First-principles data

Within transition-state theory on HSE06-D3(BJ)//r2SCAN+rVV10 with a ωB97M-V cluster correction, the etch step (*O)SiF3 + H2O(g) → *OH + SiF3(OH)(g) (H2O breaking the last Si-O back bond; once the site has reacted with 2 HF) on α-cristobalite SiO$_{2}$(101) surface with a coverage of 4.9 F/nm² (simulation box with 1.63 nm² in-plane area) (remark: r2SCAN+rVV10 missed its lab check on barriers) is found to have a log10 reaction rate (s⁻¹ per free site, from gas, 1 Torr, 25 °C) of -12.9, a log10 reaction rate (s⁻¹ per free site, from gas, 1 Torr, 250 °C) of -6.6, a log10 reaction rate (s⁻¹ per free site, from gas, 1 Torr, 600 °C) of -3.1, a log10 k (k in s⁻¹, reaction from the adsorbed state, 25 °C) of -10.1, a log10 k (k in s⁻¹, reaction from the adsorbed state, 250 °C) of -0.6 and a log10 k (k in s⁻¹, reaction from the adsorbed state, 600 °C) of 4.4.
A surface Ir atom (bonded to 9 Ir, and to O of the adsorbate; 1.2 Å below the adsorbate-free surface's top heavy atom) beside intact adsorbed MoO2Cl2 on Ir(111), with a quarter layer of O in fcc hollows (2×2) (coverage 0.98 per nm²) was studied in r2SCAN ΔSCF on r2SCAN+rVV10 geometries (remark: its lab check passed, but had no case like this; a bond of the surface opens), where its binding energy E$_{b}$ of the iridium 4f7/2 level with respect to the Fermi energy after calibration to one experimental line equals 60.93 eV, its Ir 4f7/2 CLS relative to the substrate component equals 0.12 eV, its Ir 4f7/2 XPS shift due to initial-state effects, measured from the substrate's own peak equals 0.06 eV and its screening component of the substrate-referenced iridium 4f7/2 binding-energy shift equals 0.06 eV.
An O atom (bonded to 2 Ga and 1 Zn; 2.85 Å from the defect) at interstitial H (charge +1; as a hydroxyl; nearest metals Ga at 2.3 Å, Zn at 2.4 Å, Ga at 3.3 Å, Zn at 3.3 Å and Zn at 3.4 Å) in amorphous In-Ga-Zn-O (In:Ga:Zn = 1:3:2) was studied in LAK on r2SCAN geometries (remark: such values missed their lab check; a learned potential made the glass), where its ¹⁷O NMR quadrupolar coupling parameter C_Q equals 5.85 MHz.
The point defect Pd$_\text{Hf}$ in m-HfO$_{2}$ (lowest-energy configuration for each charge state) was studied in hybrid DFT (HSE06) (remark: the supercell may bias an open shell's anisotropy; not checked against measurements), where its formation energy relative to the unstrained crystal at -1.5% hydrostatic volume strain, charge -1, Fermi energy at the valence band edge equals 66 meV, its formation energy relative to the unstrained crystal at +1.5% hydrostatic volume strain, charge -1, Fermi energy at the valence band edge equals -48 meV, its formation enthalpy change of the defect in charge state -1 with -2% equibiaxial strain in the (001) plane, Fermi energy at the valence-band edge equals 94 meV, its formation enthalpy change of the defect in charge state -1 with +2% equibiaxial strain in the (001) plane, Fermi energy at the valence-band edge equals -105 meV, its change in defect formation energy at -1% strain under uniaxial stress along [100], charge state -1, Fermi level at the VBM equals 65 meV and its change in defect formation energy at +1% strain under uniaxial stress along [100], charge state -1, Fermi level at the VBM equals -66 meV.
gaseous HF (10 Pa in N$_{2}$ diluent (100 Pa)) was studied in unimolecular rate theory on PBE0-D3(BJ) (remark: the same calculation in ωB97M-V missed its lab check on main-group rates), where its upper bound on the total one-step unimolecular decomposition rate constant, as log10(k/s⁻¹), at 100 °C equals -69.4, its upper bound on the total one-step unimolecular decomposition rate constant, as log10(k/s⁻¹), at 200 °C equals -53.3, its upper bound on the total one-step unimolecular decomposition rate constant, as log10(k/s⁻¹), at 300 °C equals -42.8 and its upper bound on the total one-step unimolecular decomposition rate constant, as log10(k/s⁻¹), at 400 °C equals -35.4.
O$_\text{Se}$-O$_\text{Se}$ in 2H-WSe$_{2}$ (2H polytype, at the measured lattice, charge 0, atom: Se with 3 W at 2.52 to 2.55 Å and 1 O at 3.23 Å, 3.2 Å from the defect) was studied in DFT (r2SCAN), where its ground-state q$_{Bader}$(Se) equals -0.55 e and its defect-induced change in the Bader charge on selenium equals 0.00 e.
The point defect Nb$_\text{Si}$ in α-Si$_{3}$N$_{4}$ in P31c (Wyckoff position 6c, coordinated by 4 N at an average distance of 1.74 Å) was studied in r2SCAN with HSE06 band edges (remark: less sure for a partly filled d or f shell; an unsure finite-size correction; the host's gap may be too narrow; this method missed its lab check), where its (−/3−) defect level above the top of the valence band equals 5.58 eV and its (−/3−) defect level below the bottom of the conduction band equals 0.55 eV.
Si_W in free-standing monolayer 2H-WS$_{2}$ was studied in hybrid DFT (HSE06) (remark: a charge is only barely stable), where its most positive stable charge state equals 1 e and its lower limit of the stable charge-state range equals -2 e.
Within HSE06-D3(BJ)//r2SCAN+rVV10, the reaction La* + 3 F* + CO(g) → La vacancy + LaF3(CO)(g) at a top La atom (originally bonded to 9 F) on LaF3(0001) (1.33 nm² cell) (remark: not checked against measurements) is found to have an overall ΔE per removed atom of 5.54 eV.
Within HSE06 on r2SCAN geometries, a Ga atom (bonded to 5 O at 1.87 to 2.17 Å) in amorphous In-Ga-Zn oxide (In:Ga:Zn = 2:3:1) (defect-free, quenched sample 2) (remark: such values missed their lab check; a learned potential made the glass) is found to have a ⁷¹Ga QCC (C_Q) of 19.7 MHz.
An F atom (in CF; bonded to C) of reacted CF3 (split into CF (on Ru) and 2 × F (on Al and Ru)) on bare, unpassivated (110) RuAl (1.00 nm⁻² coverage) was studied in PBEsol ΔSCF on r2SCAN+rVV10 geometries (remark: its lab check passed, but had no case like this; other products may be lower), where its binding energy E$_{b}$ of the fluorine 1s level with respect to the Fermi energy after calibration to one experimental line equals 687.82 eV.
H$_{2}$O + Si(OH)(OSiH$_{3}$)$_{2}$(NHSiH$_{3}$) → SiH$_{3}$(OH) + Si(OH)$_{2}$(OSiH$_{3}$)(NHSiH$_{3}$) (in water) (undissociated solutes at 1 mol L⁻¹ in pure water, no explicit solvent molecules) was studied in LC-ωPBE-D3(BJ)/SMD//B3LYP-D4 (remark: checked against only a few measurements), where its reaction Gibbs energy Δ$_{r}$G at 25 °C equals 7.7 kJ mol⁻¹.
Within ωB97M-V//ωB97X-D3(BJ), gaseous AlMe2(nBu) (name: butyldimethylaluminium) is found to have a change in cation energy upon geometry optimization from the neutral structure of -0.87 eV.
the reactant complex of the gas-phase reaction MoH2Cp2 + SiH3OH → MoH(OSiH3)Cp2 + H2 (singlet; second reactant: a molecular model of a lone silanol, in its smallest model; surface modeled: silica) was studied in ωB97X-D3(BJ), where its entropy change from the isolated reactants at 298 K and 1 bar equals -154.5 J/(mol K) and its Σq_Hirshfeld (atoms of reactant 1) equals 0.12 e.
the gas-phase dissociative ionization e⁻ + SiMe(OEt)3 → SiMe(OEt)2⁺ + OEt + 2 e⁻ was studied in PBE0-D3(BJ)//ωB97X-D3(BJ) (remark: not checked against measurements; a structure keeps a stray imaginary mode), where its reaction threshold energy from thermochemistry at 0 K equals 10.72 eV.
Within r2SCAN+rVV10, monoclinic (P21/c) Hf0.5Zr0.5O2 with Ga on 12.5% of the cation sites and Ta on 12.5% of the cation sites (stress-free, one quasi-random Hf12Zr12Ga4Ta4O64 cell) is found to have a monoclinic cell angle of 98.5 degrees and an average volume per cation of 33.89 Å^3.
a Si dangling bond (backed by two Si and one O) near the interface of SiO2 on Si0.75Ge0.25(001) strained to Si (0.7 Å into the Si0.75Ge0.25 from interface 2, total charge +1, reaction: among the atoms of Si-H + H on an anion, a step that breaks O-H and forms H-H) was studied in DFT (r2SCAN) (remark: one path at one site in one model; a more direct path may be much lower; the H2 is bound to the site; only H's modes are counted; the same calculation in HSE06 missed its lab check), where its zero-point energy contribution to the forward reaction barrier for hydrogen (¹H) equals -0.100 eV, its zero-point energy contribution to the forward reaction barrier for deuterium equals -0.071 eV, its ZPVE correction to the reverse reaction barrier with H equals -0.016 eV, its change in reverse barrier height due to zero-point energy, D case equals -0.011 eV, its reaction ZPE change, products minus reactants, with ¹H equals -0.084 eV and its ZPE correction to the reaction energy (D) equals -0.060 eV.
Within DFT (LDA), polar orthorhombic (Pca21) HfO2 with In on 3.12% of the cation sites and Nb on 3.12% of the cation sites (stress-free, one quasi-random Hf30InNbO64 cell, uniform polarization reversal with the polar and spacer layers swapping roles) (remark: the same calculation in r2SCAN+rVV10 missed its lab check; real films switch at far lower fields) is found to have a forward-switching intrinsic E$_{c}$, from the steepest gradient of the energy–polarization path of 20.0 MV/cm and an intrinsic coercive field from max. dE/dP along the path, backward switching of 20.1 MV/cm.
the post-reactive complex in the gas-phase reaction of ZrF$_{4}$ with HI to give ZrF$_{3}$I and HF (total electron spin 0) was studied in ωB97M-V//ωB97X-D3(BJ) (remark: not checked against measurements), where its ΔH_298 with respect to the isolated reactants equals 3.9 kJ mol⁻¹.
the gas-phase DEA reaction RhOCl + e⁻ → RhCl⁻ + O was studied in CCSD(T)//ωB97X-D3(BJ) (remark: not checked against measurements; some of this molecule's thresholds have a large triples correction), where its reaction threshold energy from thermochemistry at 0 K equals 2.38 eV.
Within RPBE on rescaled rev-vdW-DF2 geometries, a layer of atomic O on the Si-terminated PtSi(011) surface (axes b < a < c, 10.1 O atoms/nm²) (remark: the same calculation in rev-vdW-DF2 missed its lab check on pure metals; metastable, as a structure with a displaced host atom lies over 1 eV lower) is found to have a mean adsorption energy per O atom (O taken from gaseous H2O minus H2, negative if exothermic) of 0.57 eV.
the isolated neutral Na–Ba diatomic system (lowest unrestricted SCF solution located) was studied in scalar-relativistic r2SCAN, where its net number of unpaired electrons at 0.2 Å equals 1, its net number of unpaired electrons at 0.25 Å equals 1, its net number of unpaired electrons at 0.3 Å equals 1, its net number of unpaired electrons at 0.35 Å equals 1, its net number of unpaired electrons at 0.4 Å equals 1 and its net number of unpaired electrons at 0.45 Å equals 3.
Within optB88-vdW//rev-vdW-DF2, SiH$_{2}$I on Co/Si-terminated CoSi(100) (remark: the same calculation in rev-vdW-DF2 missed its lab check) is found to have a reaction energy to form it from the gases SiH$_{4}$, HI and H$_{2}$ of -2.54 eV.
Within RPBE, W at the Σ5 (210)[001] symmetric tilt grain boundary in bcc Mo (one solute atom per 0.89 nm²) (remark: only its sign in r2SCAN was checked against measurements) is found to have a Rice-Wang change in work of separation per solute atom, solute at its most stable site on either fracture surface (negative if embrittling) of 0.01 eV.
Within transition-state theory on optB88-vdW//r2SCAN+rVV10, MoOF4 adsorbed on pristine (100) surface of TiN (1.16 nm² surface unit cell, gas-phase pressure of 10 Pa) (remark: not checked against measurements) is found to have a log10(equilibrium coverage) of the molecularly adsorbed species at 250 °C, as a fraction of sites and with reactions neglected of 0.0.
Within optB88-vdW//rev-vdW-DF2, decomposition of surface-bound RuCl(CO)$_{3}$ to Ru(CO)$_{3}$* and Cl* on Ru/Si-terminated CsCl-type RuSi (110) (remark: the same calculation in rev-vdW-DF2 missed its lab check) is found to have an intrinsic activation energy of the surface step, from the adsorbed reactant of 0.58 eV.
Within DFT (r2SCAN), silicon-doped tetragonal HfO$_{2}$ (P42/nmc) with 3.12% of cation sites taken by Si and 3.12% of O sites empty without charge compensation (unstressed, disorder represented by a single Hf$_{31}$SiO$_{62}$ quasirandom cell) (remark: the same calculation in r2SCAN+rVV10 missed its lab check; the tetragonal cell is distorted, and is tetragonal only on average; the cell is held, and may deform if free; functionals disagree widely; the atoms moved further after the cell was relaxed, which leaves some stress) is found to have a mean static relative permittivity at constant strain of 34.0, a smallest principal component of the clamped static dielectric tensor of 18.7, an intermediate principal component of the static permittivity tensor (clamped) of 39.8 and a largest principal static dielectric constant at fixed strain of 43.5.
Within DD-PBE0 + transition-state theory with r2SCAN prefactors, oxygen vacancy (V_O) in amorphous gallium zinc oxide with Ga:Zn = 5:1 (174-atom supercell, sample 6) (remark: a learned potential made the glass; not checked against measurements) is found to have a log10 of the defect diffusion coefficient in cm²/s for charge state +2 at 100 °C of -26.6, a log10 of the defect diffusion coefficient in cm²/s for charge state +2 at 200 °C of -20.9, a log10 of the defect diffusion coefficient in cm²/s for charge state +2 at 300 °C of -17.3 and a log10 of the defect diffusion coefficient in cm²/s for charge state +2 at 400 °C of -14.7.
Within DFT-PBEsol, the band of the Mo-N stretch of NH bonded to Mo and Si (mixed with the Si-N stretch of NH bonded to Mo and Si; one mode per cell) at the reacting site after the step N-H* + MoO2Cl2 → N-MoO2Cl* + HCl on dimerized Si(100)-(2×1) slab with one Si–NH$_{2}$ and one Si–H bond per dimer (all Si–NH$_{2}$ on the same side of the row) (computational cell 1.2 nm² in area) (remark: the product may have lower forms) is found to have a harmonic frequency of 847 cm^-1.
Within r2SCAN + defect scattering theory, the point defect Cu$_\text{Al}$ in Cu$_{2}$Al$_{3}$ in P$\bar{3}$m1 (2d Wyckoff site of Al) (remark: not checked against measurements) is found to have an isotropic average of the dilute-limit defect resistivity per at.% of 4.44 μΩ cm per at.%, a dρ_0,a/dc (c → 0) of 4.01 μΩ cm per at.% and a Δρ$_{0}$,c per at.% in the dilute limit of 5.31 μΩ cm per at.%.
Within r2SCAN+rVV10, EtCOOH adsorbed on bare anatase TiO2(101) (undissociated, 0.86 molecules/nm²) is found to have an energy of adsorption, negative when adsorption is favorable of -1.46 eV.
Within detailed balance with unit sticking on optB88-vdW//rev-vdW-DF2, MoOBr$_{2}$(ads) on β-Mo$_{2}$N(001) (Mo/N-term.) (remark: the same calculation in rev-vdW-DF2 missed its lab check on binding energies; some starts fell apart, so it may be short-lived) is found to have a log10 of the rate constant for desorption in s⁻¹ at 200 °C of -31.6, a log10 of the rate constant for desorption in s⁻¹ at 300 °C of -22.8 and a log10 of the rate constant for desorption in s⁻¹ at 400 °C of -16.7.